Simulation summary

- Ba2SnTe3 (P-3m1): PBEsol electron band mass 0.24 m0
- Zr4AuGaN2 (P-6m2): MACE-MPA-0 (machine-learned potential) lowest Γ-point phonon frequency excluding acoustic modes (imaginary reported as negative) 62.21 cm-1
- Cs2TeO3 (caesium tellurite) (P321): r²SCAN+D3(BJ) lowest Γ-point phonon frequency excluding acoustic modes (imaginary reported as negative) 47.32 cm-1, orientationally averaged electronic relative permittivity εr,∞ 2.850, isotropically averaged refractive index n(λ → ∞) 1.688, double refraction (ne − no) -0.036
- Mn3Ni (Pm-3m): GAM (remark: doubtful) lowest Γ-point phonon frequency excluding acoustic modes (imaginary reported as negative) 153.7 cm-1
- ScYAlN3 (P-3m1): PBEsol volume 11.2 Å^3/atom
- Zr2AgGa (P4/mmm): PBEsol C13 101.4 GPa, C33 174.8 GPa, C44 80.24 GPa, polycrystalline Poisson's ratio ν (Hill average) 0.333, isotropic aggregate VP 4.696 km/s, vt (polycrystal) 2.351 km/s
- CuAu-ordered copper gallium ditelluride: r²SCAN (remark: without LO-TO splitting) ω_max(Γ) 224 cm-1
- CrPt5 (P-62m): SevenNet-l3i5 (machine-learned potential) (remark: not the ground state) volume 15.3 Å^3/atom